cubic AcSCl (space group No. 216), substitutional bromine on the chlorine site, on 1 of 16 sublattice sites / r²SCAN+D3(BJ)-ATM / computed largest energy gap near the Fermi level 4.009 eV / computed E_LUMO − E_HOMO 4.009 eV
zinc-blende GaN (space group F-43m) / DFT-HSE06 / computed largest energy gap near the Fermi level 3.009 eV / computed E_LUMO − E_HOMO 3.009 eV [observed: band gap = 3.3 eV (zincblende, 0 K)]
monoclinic SnPt3Se8 (space group No. 10), neutral platinum vacancy (site 2 of 3), 24-atom supercell / HSE06+D3(BJ) (remark: doubtful: a missing or small moment may come from starting with too little spin, or none) / computed largest energy gap near the Fermi level 0.209 eV / computed E_LUMO − E_HOMO 0.000 eV
orthorhombic PbCd3Se3Te (space group No. 25), neutral lead antisite on the cadmium site (next to 2 Se and 2 Te), 32-atom supercell / DFT-r2SCAN / computed largest energy gap near the Fermi level 1.458 eV / computed E_LUMO − E_HOMO 1.458 eV